Computed values

[DFT (r2SCAN)] ordered Al₀.₅In₀.₅ [P4/mmm], +4.5% uniaxial strain along [001]: lowest optical phonon frequency at Γ (imaginary shown as negative) = 78.82 1/cm
[PET-OMat-S (machine-learned potential)] PbMgSeTe [R3m], on the lattice of PbCdSeTe: lowest optical phonon frequency at Γ (imaginary shown as negative) = 47.99 1/cm
[DFT (PBEsol)] PbHfO3 [P4mm], on the lattice of PbTiO3: lowest optical phonon frequency at Γ (imaginary shown as negative) = 60.84 1/cm
[DFT (r2SCAN)] calcium disilicide [P4₁32]: lowest optical phonon frequency at Γ (imaginary shown as negative) = 59.89 1/cm
[PET-MAD-S 1.6 (machine-learned potential)] V₂TaSi₃C₆ [P3m1]: lowest optical phonon frequency at Γ (imaginary shown as negative) = 76.87 1/cm
[DFT-LDA] platinum diantimonide [P3̄m1]: lowest optical phonon frequency at Γ (imaginary shown as negative) = 115.7 1/cm
[DFT (PBEsol)] Mg₄YbSrSb₄ [P2/m]: lowest optical phonon frequency at Γ (imaginary shown as negative) = 59.31 1/cm
[DFT (PBEsol)] ordered Sn₀.₂₅Si₀.₇₅ [P3m1]: lowest optical phonon frequency at Γ (imaginary shown as negative) = 64.47 1/cm